We ran r2SCAN on the MoW9Ta2(10-10) surface (P-3m1, No. 164) (3.9 Å thick film) and found that its surface energy σ is 3.53 J/m^2.
We ran PBEsol on the FeRaLiF6(11-20) surface (P312, No. 149) (5.3 Å thick film) and found that its surface energy σ is 0.36 J/m^2.
When the (111) surface of USi3 (Pm-3m) (11.5 Å film) is calculated with PBEsol, the surface energy σ is 1.76 J/m^2.
We ran r2SCAN+SOC on the Sn2Pd4ScMg(11-20) surface (R-3m, No. 166) (6.8 Å thick film) (remark: doubtful: it includes the strain energy of another functional's geometry) and found that its surface energy σ is 1.09 J/m^2.
When the (100) surface of Hf2PdSi2 (C2/m) (17.9 Å film) is calculated with HSE06 (remark: doubtful: it includes the strain energy of another functional's geometry), the surface energy σ is 2.18 J/m^2.
We ran PET-MAD-S 1.6 (machine-learned potential) on the Au2K2Cs(100) surface (Cmc21, No. 36) (7.7 Å thick film) and found that its surface energy σ is 0.19 J/m^2.
When the Na2KCsTe2(10-10) surface (P-3m1, No. 164) (13.9 Å thick film) is calculated with HSE06, the surface energy σ is 0.47 J/m^2.
When the Cu7Ag(110) surface (P4/mmm, No. 123) (5.5 Å thick film) is calculated with PET-OMat-S (machine-learned potential), the surface energy σ is 1.40 J/m^2.
We ran MEAM (force field) on the Pt2Co(110) surface (I41/amd, No. 141) (8.0 Å thick film) and found that its surface energy σ is 2.29 J/m^2.
When the CuPd2Hf(100) surface (Pmmn, No. 59) (9.1 Å thick film) is calculated with PET-OMAD-S (machine-learned potential), the surface energy σ is 1.69 J/m^2.
When the (11-20) surface of RuIrPd (P3m1) (8.1 Å film) is calculated with SCAN+rVV10 (remark: doubtful: it includes the strain energy of another functional's geometry), the surface energy σ is 3.07 J/m^2.
When the Ga3CuSc2(11-20) surface (P3m1, No. 156) (10.5 Å thick film) is calculated with PBEsol, the surface energy σ is 1.64 J/m^2.
When the ZnP2(010) surface (Pna21, No. 33) (10.2 Å thick film) is calculated with r2SCAN+D3(BJ), the surface energy σ is 1.44 J/m^2.
We ran r2SCAN on the Sn4Au3(100) surface (C2/m, No. 12) (11.3 Å thick film) and found that its surface energy σ is 0.70 J/m^2.
When the (100) surface of Na3TaS4 (I-42m) (9.2 Å film) is calculated with HSE06, the surface energy σ is 0.39 J/m^2.
When the Sn3Pd2Ca3(010) surface (C2/m, No. 12) (9.2 Å thick film) is calculated with PBEsol (remark: doubtful: the cells may differ in a second way, such as a distortion that only some of them made, so their differences needn't come from the stated change), the surface energy σ is 0.98 J/m^2.
We ran PBEsol on the high-temperature BaSiO3(001) surface (6.2 Å thick film) and found that its surface energy σ is 0.43 J/m^2.
When the PtRh2(100) surface (I4/mmm, No. 139) (6.8 Å thick film) is calculated with r2SCAN, the surface energy σ is 2.42 J/m^2.
We ran r2SCAN on the Zn3YMg3(0001) surface (P63/m, No. 176) (9.1 Å thick film) and found that its surface energy σ is 0.94 J/m^2.
We ran PBEsol on the (101) surface of Ga2Te5 (I4/m) (10.3 Å film) and found that its surface energy σ is 0.34 J/m^2.
When the Sn2Pd6Sc(10-10) surface (P-62m, No. 189) (6.5 Å thick film) is calculated with r2SCAN+SOC (remark: doubtful: it includes the strain energy of another functional's geometry), the surface energy σ is 1.19 J/m^2.
We ran r2SCAN on the WTa(110) surface (Fd-3m, No. 227) (9.1 Å thick film) and found that its surface energy σ is 3.00 J/m^2.
When the CuZrLa(001) surface (Cmcm, No. 63) (9.9 Å thick film) is calculated with vdW-DF (remark: doubtful: it includes the strain energy of another functional's geometry), the surface energy σ is 1.22 J/m^2.
We ran SCAN+rVV10 on the (110) surface of Ti2CO (I41/amd) (4.5 Å film) (remark: doubtful: it includes the strain energy of another functional's geometry) and found that its surface energy σ is 3.21 J/m^2.